Q: What does BEEF-vdW on rev-vdW-DF2 geometries give for an ordered monolayer of the carboxylic acid C9H18O2 (R-COOH → RCOO* + H*, R = octyl, H* on a surface anion) on clean (10-10) facet of GaN (coverage 3.04 molecules nm⁻², 1 per surface cell) (remark: not checked against measurements)?
A: The monolayer formation energy per molecule from the uncoated substrate and the vapor (negative values favorable) is -3.71 eV.

Task: estimate the optB88-vdW on rev-vdW-DF2 geometries result for an ordered monolayer of the amine C10H6F17N (R-NH2 → RNH2*, R = 1H,1H,2H,2H-perfluorodecyl) on clean (1-102) facet of α-phase Al2O3 (coverage 3.08 molecules nm⁻², 3 per surface cell) (remark: not checked against measurements).
Answer: monolayer formation energy per molecule from the uncoated substrate and the vapor (negative values favorable) -2.94 eV

Task: estimate the r2SCAN+rVV10 on rev-vdW-DF2 geometries result for an ordered monolayer of the carboxylic acid C11H5F17O2 (R-COOH → RCOO* + ½ H2, R = 1H,1H,2H,2H-perfluorodecyl) on bare Cu(110) surface (coverage 2.79 molecules nm⁻², 1 per surface cell) (remark: not checked against measurements; a thicker slab binds a little more weakly).
Answer: monolayer formation energy per molecule from the uncoated substrate and the vapor (negative values favorable) -2.21 eV

Q: What does rev-vdW-DF2 give for an ordered monolayer of the silanetriol C10H7F17O3Si (O-H* + R-Si(OH)3 → O-Si(OH)2R* + H2O, R = 1H,1H,2H,2H-perfluorodecyl) on hydroxylated wurtzite ZnO(0001), with 5.6 bridging OH per nm² (coverage 2.22 molecules nm⁻², 2 per surface cell) (remark: not checked against measurements; the polar slab has an unscreened field; the silanes aren't cross-linked; protons moved, so the layer isn't quite the equation's product; includes a rearrangement of the surface)?
A: The monolayer formation energy per molecule from the uncoated substrate and the vapor (negative values favorable) is -2.09 eV and the grafting energy per unit area from the vapour onto the ungrafted surface (negative = favourable) is -4.6 eV/nm².

Q: What does r2SCAN+rVV10 on rev-vdW-DF2 geometries give for an ordered monolayer of the carboxylic acid C13H26O2 (R-COOH → RCOO* + H*, R = dodecyl, H* on a surface anion) on bare AlN(10-10) (2.59 molecules per nm², 2 per cell) (remark: not checked against measurements)?
A: The monolayer formation energy per molecule from the uncoated substrate and the vapor (negative values favorable) is -5.63 eV.

Task: estimate the rev-vdW-DF2 result for an ordered monolayer of the phosphonic acid C8H19O3P (R-PO(OH)2 → RPO3* + H2, R = octyl) on bare Rh(111) surface (coverage 4.6 molecules nm⁻², 2 per surface cell) (remark: not checked against measurements).
Answer: monolayer formation energy per molecule from the uncoated substrate and the vapor (negative values favorable) -1.38 eV, grafting energy per unit area from the vapour onto the ungrafted surface (negative = favourable) -6.3 eV/nm² and bare-substrate work function 5.46 eV

Task: estimate the rev-vdW-DF2 result for an ordered monolayer of the carboxylic acid C13H10O2 (R-COOH → RCOO* + ½ H2, R = biphenyl-4-yl) on bare Ni(111) surface (coverage 3.21 molecules nm⁻², 1 per surface cell) (remark: not checked against measurements).
Answer: monolayer formation energy per molecule from the uncoated substrate and the vapor (negative values favorable) -1.39 eV, grafting energy per unit area from the vapour onto the ungrafted surface (negative = favourable) -4.5 eV/nm² and bare-substrate work function 5.36 eV

Task: estimate the optB88-vdW on rev-vdW-DF2 geometries result for an ordered monolayer of the thiol C6H6S (R-SH → RS* + ½ H2, R = phenyl) on bare Al(111) surface (coverage 4.15 molecules nm⁻², 2 per surface cell) (remark: not checked against measurements; a thicker slab binds a little more weakly).
Answer: monolayer formation energy per molecule from the uncoated substrate and the vapor (negative values favorable) -1.55 eV